First-principles data

- W2C (ditungsten carbide) (space group #58): PW91 (remark: doubtful: it includes the strain energy of another functional's geometry) ΔE (vs. P-31m phase) -9.56 meV/atom